First-principles data

Crystal & Space group & Functional & Result \\
\hline
C$_{9}$H$_{10}$N$_{2}$O & P$\bar{1}$, no. 2 & r²SCAN+rVV10 & nearest neighbours (H–O) 1.00 Å; nearest neighbours (C–H) 1.08 Å; nearest neighbours (C–N) 1.33 Å; nearest neighbours (C–C) 1.37 Å \\
Ba2La2Sb2O & I4/mmm & r²SCAN+rVV10 & wavelength (dip in reflectance) 400 nm; reflectance (dip in reflectance) 31 % \\
Al1 Cu2 Fe1 O4 & P$\bar{3}$m1, no. 164 & r²SCAN+U & bulk modulus 173 GPa \\
B4 La1 Ti1 & P6/mmm, no. 191 & r2SCAN & mean Bader charge (La) 1.02 e; mean Bader charge (Ti) 1.63 e; mean Bader charge (B) -0.66 e \\
Pa1 Ru1 Zn2 & P2$_{1}$/m, no. 11 & r2SCAN & mean Bader charge (Pa) 1.40 e; mean Bader charge (Ru) -0.96 e; mean Bader charge (Zn) -0.22 e \\
Ga1 In4 Mg2 & P1, no. 1 & r2SCAN & mean Bader charge (Mg) 1.39 e; mean Bader charge (In) -0.60 e; mean Bader charge (Ga) -0.39 e \\
Ni2FePaO6 & R3 & r²SCAN+U shifted to the HSE06 gap & refractive index at long wavelengths 2.21; electronic permittivity 4.90; refractive index at 589 nm 2.30; birefringence at long wavelengths 0.014; birefringence at 589 nm 0.014; Abbe number 19 \\
Ni9 Sc2 Sr1 & R$\bar{3}$m, no. 166 & r2SCAN & field gradient Vzz (Sr) 4.11 ×10²¹ V/m²; field gradient's asymmetry (Sr) 0.00; quadrupole coupling size (Sr) 30.3 MHz; highest NQR line (Sr) 5.06 MHz; field gradient Vzz (Sc) 0.90 ×10²¹ V/m²; field gradient's asymmetry (Sc) 0.00 \\
Li4Ba3Sb4 & Immm & r²SCAN+rVV10 & interband ε2 (0.5 eV) 0.43; interband ε2 (0.75 eV) 0.27; interband ε2 (1 eV) 1.3; interband ε2 (1.25 eV) 2.6; interband ε2 (1.5 eV) 2.7; interband ε2 (2 eV) 2.9 \\
Rh2 Sc1 Zr2 & Cmcm, no. 63 & r2SCAN & electrons per atom (filled shells, Sc 3d) 1.7; band centre from the Fermi level (filled shells, Sc 3d) -2.24 eV; electrons per atom (filled shells, Zr 4d) 3.0; band centre from the Fermi level (filled shells, Zr 4d) -2.36 eV; electrons per atom (filled shells, Rh 4d) 8.3; band centre from the Fermi level (filled shells, Rh 4d) -3.11 eV \\
Fe1 Ir9 Ru2 & P4/mmm, no. 123 & r2SCAN & states at Fermi level with spin-orbit coupling 0.75 per eV per atom; cohesive energy with spin-orbit coupling 6.26 eV/atom \\
Y4AgTe2Se & P2/m & r²SCAN+rVV10 & plasma frequency 2.74 eV; rms Fermi velocity 3.75 ×10⁵ m/s; resistivity times mean free path 26.4 ×10⁻¹⁶ Ω m²; lowest plasma frequency 2.35 eV; highest plasma frequency 3.00 eV; resistivity times mean free path along best axis 22.0 ×10⁻¹⁶ Ω m² \\